First-principles data

RuCp2 adsorbed on bare GaAs(110), adsorbed as the whole molecule, 0.74 per square nanometre / r2SCAN+rVV10 / Q_Bader(adsorbate), net 0.03 e / vacuum level shift ΔE_vac due to adsorption -0.64 eV
LaOsGe3 (I4mm, no. 107), after r2SCAN structural relaxation / HSE06 / ρ₀λ product along a (constant mean free path approximation) 26.7 ×10⁻¹⁶ Ω m² / ρ₀λ product along c (constant mean free path approximation) 14.0 ×10⁻¹⁶ Ω m² / resistivity scaling figure of merit ρλ (constant-λ approximation, from orientation-averaged σ) 20.5 ×10⁻¹⁶ Ω m²
a-InGaZnO (In:Ga:Zn = 1:1:2), O atom (bonded to 2 In and 2 Zn at 2.03 to 2.12 Å), quenched, defect-free, sample ID 6 / r²SCAN (remark: such values missed their lab check; a learned potential made the glass) / electric quadrupole coupling constant C_Q of the O-17 nucleus -3.23 MHz / EFG tensor asymmetry 0.69
Ta(NH3)Cp(CO) adsorbed on N-terminated ε-TaN(10-11) / r2SCAN+rVV10//rev-vdW-DF2 (remark: the same calculation in rev-vdW-DF2 missed its lab check) / reaction energy of formation from solid tantalum and the gases CH4, H2O, NH3 and H2 3.39 eV